Simulation summary

compound	space group	functional	result	observed
orthorhombic C2 In1 Zr4	Cmcm	r2SCAN	mass density 6.86 g/cm^3; formation energy with respect to competing phases 90 meV per atom; atomization energy per atom 6.48 eV per atom; density of states at the Fermi level 0.45 per eV per atom	-
orthorhombic Al2 Ta1	Pnma	r2SCAN	mass density 8.13 g/cm^3; formation energy with respect to competing phases 40 meV per atom; atomization energy per atom 5.36 eV per atom; density of states at the Fermi level 0.42 per eV per atom	-
L21 Co2FeSn	-	r2SCAN	mass density 9.17 g/cm^3; formation energy with respect to competing phases 59 meV per atom; atomization energy per atom 4.40 eV per atom; density of states at the Fermi level 0.14 per eV per atom	-
In2TeS	P3m1	rev-vdW-DF2	mass density 4.33 g/cm^3; formation energy with respect to competing phases 126 meV per atom	-
monoclinic B2 Ni5	C2/c	PBEsol	mass density 8.31 g/cm^3; formation energy with respect to competing phases 4 meV per atom; density of states at the Fermi level 0.48 per eV per atom	-
ThFe2SiC	Cmcm	PBEsol	mass density 9.32 g/cm^3; formation energy with respect to competing phases -18 meV per atom; density of states at the Fermi level 0.58 per eV per atom	-
tetragonal Fe1 I4 Li2	P-42m	r2SCAN	mass density 3.84 g/cm^3; formation energy with respect to competing phases 41 meV per atom; atomization energy per atom 2.76 eV per atom	-
orthorhombic Ga1 Li1 Ni3	Pnma	r2SCAN	mass density 7.53 g/cm^3; formation energy with respect to competing phases 61 meV per atom; atomization energy per atom 3.86 eV per atom; density of states at the Fermi level 0.58 per eV per atom	-
orthorhombic Cu1 F6 Sr2	Cmce	r2SCAN+rVV10	mass density 4.96 g/cm^3; formation energy with respect to competing phases 25 meV per atom; atomization energy per atom 4.94 eV per atom	Cu1 F6 Sr2 (P-4b2): density = 4.36 g/cm³ (X-ray density, X-ray powder diffraction)
KLiTe2	C2	r2SCAN+rVV10	mass density 3.99 g/cm^3; formation energy with respect to competing phases 94 meV per atom; atomization energy per atom 2.77 eV per atom	-
triclinic C16 Li1 Nb7 Zr8	P-1	r2SCAN	mass density 6.78 g/cm^3; formation energy with respect to competing phases 72 meV per atom; atomization energy per atom 7.42 eV per atom; density of states at the Fermi level 0.23 per eV per atom	-
Co7Ni	Fm-3m	r2SCAN	mass density 9.09 g/cm^3; formation energy with respect to competing phases 17 meV per atom; atomization energy per atom 4.71 eV per atom; density of states at the Fermi level 0.77 per eV per atom	-